First-principles data

- Ge4SSe3 (Pmc21): rev-vdW-DF2 mean electron mass 0.24 electron masses
- ordered WSe<sub>1.75</sub>Te<sub>0.25</sub> (Cm), biaxial ε<sub>∥</sub> = -2.4%, (100) plane: DFT (LDA) (remark: doubtful) mean electron mass 0.39 electron masses